Computed values

* HgGa4P4Se (R3m), +1.5% biaxial strain in the (0001) plane: HSE06 average volume per atom 22.3 Å3/atom
* Na2PbHgCl6 (R3), +0.75% uniaxial strain along [1-100]: LDA elastic strain energy 0.065 meV per atom, uniaxial stress (+ tensile, − compressive) 0.110 GPa
* LaLuCu2O2Se2 (P4mm): WC calculated minimum vertical band gap 0.931 eV
* Mg2SiO4 (P-3m1), +2.4% uniaxial strain along [1-100]: HSE06+BSE refractive index at λ = 589 nm from the Bethe–Salpeter equation 1.752; vs observed: unstrained Mg2SiO4 (olivine): refractive index = 1.651 (at 589 nm, mean index)
* CdZn6S7 (R3m): PET-OMAD-S (machine-learned potential) minimum optical phonon frequency ω_min at the Γ point (imaginary modes negative) 32.09 1/cm, direction-averaged lattice contribution to the thermal conductivity at 300 K 14.63 W m-1 K-1, in-plane (⊥ c) lattice thermal conductivity at 300 K 16.04 W m-1 K-1, lattice contribution to the c-axis thermal conductivity at 300 K 11.82 W m-1 K-1, average lattice thermal conductivity of the isotopically pure crystal at 300 K 15.81 W m-1 K-1
* Na2PbI4 (Cmmm), -1.2% biaxial strain in the (001) plane: r2SCAN minimum optical phonon frequency ω_min at the Γ point (imaginary modes negative) 33.53 1/cm, average electronic part of the relative permittivity 4.053, static refractive index n(0) averaged over directions 2.013
* Sc3CoAl3SiGe (P-6): HSE06 calculated energy band gap 0.00 eV
* Zr3Se2Te4 (P-3m1): r²SCAN+D3(BJ) average DOS within approximately ±0.2 eV of the Fermi level 0.242 states/eV per atom, polycrystalline shear modulus in the Voigt-Reuss-Hill approximation 20.51 GPa, Young's modulus E in the Hill approximation 49.67 GPa, elastic stiffness coefficient c11 82.33 GPa, elastic stiffness coefficient c12 15.96 GPa, elastic stiffness coefficient c13 10.45 GPa